DFT results

We ran DFT (LDA) on CdZnSSe in Pmm2 (-1% biaxial strain in the (010) plane) and found that its strain energy Es is 1.498 meV per atom and its half-trace of the in-plane stress tensor (compression negative) is -1.040 GPa.

When NbTaNa₂O₆ in R3 (-1.5% biaxial strain in the (0001) plane) is calculated with DFT (r2SCAN), the strain energy Es is 4.380 meV per atom and the half-trace of the in-plane stress tensor (compression negative) is -4.098 GPa.